Simulation summary

TaMoCo5Rh (P4/mmm) by DFT-r2SCAN => cell volume per atom 12 A^3/atom
K2ScInO4 (P-6m2), +2% biaxial strain in the (0001) plane by DFT-r2SCAN => cell volume per atom 15 A^3/atom
Sc4InSeS2 (P2/m) by DFT (LDA) => cell volume per atom 19 A^3/atom
Ba3In2O6 (I4/mmm), -0.8% equibiaxial strain in (001) by SCAN0 => onset of the high-absorption region (α ≥ 10/μm) 3.972 eV, RI at 589 nm 1.936, Im(ñ) at 589 nm 0.000, RI at 193 nm 2.200, Im(ñ) at 193 nm 0.335
cubic strontium titanate (Pm-3m) by rigid-ion Morse (force field) => energy relative to the P4mm phase 0.000 meV/atom
Ca2BO3F (R-3c) by DFT-PBEsol => cell volume per atom 22 A^3/atom
CoAgCu2 (Pmm2) by EAM (force field) => shear modulus (VRH average) 26.36 GPa, modulus of elasticity (Hill average) 73.87 GPa, polycrystalline Poisson's ratio ν (Hill average) 0.401, polycrystalline longitudinal sound velocity 4.170 km/s, shear sound speed (polycrystalline) 1.695 km/s, Debye temperature derived from elastic moduli 241.2 K
α-PbO (P4/nmm), +2% uniaxial strain along [110] by rVV10 => E_strained − E_unstrained 2.628 meV/atom, uniaxial stress (+ tensile, − compressive) 2.026 GPa
Sc3Rh4CoC2 (P4/mbm) by DFT-PBE => max. atomic spin moment ms 0.000 μB
SrIn (R-3m), initialized in the R-3m phase by DFT-r2SCAN => elastic stiffness c13 15.66 GPa, elastic stiffness c33 25.39 GPa, elastic stiffness c44 24.85 GPa, polycrystalline Poisson's ratio ν (Hill average) 0.231, polycrystalline longitudinal sound velocity 3.111 km/s, shear sound speed (polycrystalline) 1.839 km/s
Co2Cu7Sn3 (Imm2) by DFT-PBEsol => cell volume per atom 13 A^3/atom
Cu2CoAl4 (P4/mmm) by DFT-r2SCAN => formation energy per atom -0.3 eV per atom
Sc4AlC2Pb (P-6m2) by LAK => mean density of states in a window of roughly ±0.2 eV centred on EF 0.220 states/eV per atom
KBa2O6Br (R-3) by DFT-PBEsol (remark: without LO-TO splitting) => ω_max(Γ) 668 cm^-1
C18H8N4O2 (C2/m) by PBE0 => calculated band gap Eg 3.5 eV
MgZn6S6Se (R3m), at 1 GPa by DFT-PBEsol => hole effective mass (harmonic mean over directions) 0.418 m₀
Co4Rh (I4/m) by DFT-PBEsol => calculated band gap Eg 0.0 eV
Ta2Nb2SiC2 (R3m), R3m order with 21% unlike pairs by DFT-r2SCAN => formation energy per atom -0.5 eV per atom
WPt6Ga (P4/mmm) by DFT-r2SCAN => cell volume per atom 15 A^3/atom
Y7Ni2TeSe (Imm2) by DFT-PBEsol => cell volume per atom 24 A^3/atom
Sn3ZrSSe7 (Cm) by rVV10 => cell volume per atom 27 A^3/atom
chromium nitride (CrN) (I4/mmm), uniaxially strained by -1% along [100] by DFT (LDA) => calculated band gap Eg 0.0 eV
Ti4ZrSiN2 (P-6m2) by DFT-HSE06 => cell volume per atom 13 A^3/atom
PdAgSn (P4/nmm) by SOGGA => formation energy per atom -0.3 eV per atom
CdZnGeSe4 (I-4), -1.5% equibiaxial strain in (001) by TPSS => calculated band gap Eg 1.1 eV
PdAuAl2 (P-3m1) by PET-MAD-S 1.6 (machine-learned potential) => cell volume per atom 18 A^3/atom
Cs2MoOBr5 (I4mm) by DFT-HSE06 => magnetization M 0.1 μ_B/atom
Hg5Se4Te (R3m), +3% biaxial strain in the (0001) plane, other dimensions held by DFT-r2SCAN => mean NN distance 2.731 angstrom, minimum distance from Te to its nearest neighbors 2.843 angstrom, distance from tellurium to the furthest atom in its first coordination sphere 2.883 angstrom
CaScMg4Cu4 (P-1) by HSE12s => calculated band gap Eg 0.0 eV
Ta3V2Ni (Cmmm) by DFT-r2SCAN => cell volume per atom 15 A^3/atom
NbZrSTe3 (P3m1) by DFT-HSE06 => calculated band gap Eg 0.0 eV
V2CrB6 (P6/mmm) by MACE-MPA-0 (machine-learned potential) => shear modulus (VRH average) 237.0 GPa, modulus of elasticity (Hill average) 567.7 GPa, elastic stiffness c11 691.1 GPa, elastic stiffness c12 158.9 GPa, elastic stiffness c13 153.7 GPa, elastic stiffness c33 524.9 GPa